Calculated properties

- V_O with 2 N substituting for 2 adjacent O, near the amorphous La<sub>2</sub>O<sub>3</sub>/amorphous SiO<sub>2</sub> interface, 1.8 angstroms inside the La<sub>2</sub>O<sub>3</sub> (amorphous) from interface 1: DFT-HSE06 (remark: one site in one model; the defect moves or rebonds away from this site; a lower structure may be missing; involves a charge at which two N have bonded as N2 or its anion; includes a wider rearrangement of the stack; an unsure charge correction; not checked against measurements) energy of the passivating reaction with atom exchange against N<sub>2</sub> and O<sub>2</sub> molecules (negative when exothermic), Fermi level mid-gap in amorphous La<sub>2</sub>O<sub>3</sub> 6.73 eV
- O vacancy with 2 N in place of 2 O beside it near the interface of orthorhombic HfO2(100) on amorphous SiO2, d = 0.3 Å from interface 1, in the o-HfO<sub>2</sub> region: DFT-r2SCAN (remark: one site in one model; the defect moves or rebonds away from this site; includes a wider rearrangement of the stack; not checked against measurements) passivation reaction energy (negative if exothermic) exchanging atoms with N2 molecules and O2 molecules (Fermi level at mid-gap of orthorhombic HfO2) 5.00 eV
- O vacancy with 2 N in place of 2 O beside it near the interface of amorphous HfO2 on monolayer WSe2, 2.0 angstroms inside the HfO<sub>2</sub> (amorphous) from interface 1: r2SCAN+rVV10 (remark: one site in one model; the defect moves or rebonds away from this site; includes a wider rearrangement of the stack; a lower structure may be missing; a nearby site is lower; a lower state of another sort isn't counted; not checked against measurements) passivation reaction energy (negative if exothermic) exchanging atoms with N2 molecules and O2 molecules (Fermi level at mid-gap of monolayer WSe2) 7.17 eV
- an O vacancy with 2 N in place of 2 O beside it near the interface of amorphous Al2O3 on amorphous InGaZnO4, 0.4 Å into the amorphous Al2O3 from interface 2: DFT-HSE06 (remark: one site in one model; includes a wider rearrangement of the stack; a lower state of another sort isn't counted; an unsure charge correction; a lower structure may be missing; involves a charge at which two N have bonded as N2 or its anion; not checked against measurements) energy of the passivating reaction with atom exchange against N<sub>2</sub> and O<sub>2</sub> molecules (negative when exothermic), Fermi level mid-gap in amorphous InGaZnO<sub>4</sub> 4.00 eV
- V_O with 2 N substituting for 2 adjacent O, near the amorphous SiO<sub>2</sub>/amorphous InGaZnO<sub>4</sub> interface, 6.4 angstroms inside the InGaZnO<sub>4</sub> (amorphous) from interface 1: DFT-HSE06 (remark: one site in one model; a nearby site is lower; a lower state of another sort isn't counted; a lower structure may be missing; the defect moves or rebonds away from this site; an unsure charge correction; not checked against measurements) energy of the passivating reaction with atom exchange against N<sub>2</sub> and O<sub>2</sub> molecules (negative when exothermic), Fermi level mid-gap in amorphous InGaZnO<sub>4</sub> 3.22 eV
- V_O with 2 N substituting for 2 adjacent O, near the amorphous HfO<sub>2</sub>/amorphous In<sub>2</sub>O<sub>3</sub> interface, 0.0 angstroms inside the HfO<sub>2</sub> (amorphous) from interface 1: DFT-r2SCAN (remark: one site in one model; a lower state of another sort isn't counted; a lower structure may be missing; involves a charge at which two N have bonded as N2 or its anion; the defect moves or rebonds away from this site; an unsure charge correction; its depth differs with its charge; not checked against measurements) energy of the passivating reaction with atom exchange against N<sub>2</sub> and O<sub>2</sub> molecules (negative when exothermic), Fermi level mid-gap in amorphous In<sub>2</sub>O<sub>3</sub> 5.25 eV
- O vacancy with 2 N in place of 2 O beside it near the interface of amorphous HfO2 on monolayer MoS2, 1.1 angstroms inside the HfO<sub>2</sub> (amorphous) from interface 1: r2SCAN+rVV10 (remark: one site in one model; the defect moves or rebonds away from this site; a lower structure may be missing; involves a charge at which two N have bonded as N2 or its anion; includes a wider rearrangement of the stack; not checked against measurements) passivation reaction energy (negative if exothermic) exchanging atoms with N2 molecules and O2 molecules (Fermi level at mid-gap of monolayer MoS2) 6.78 eV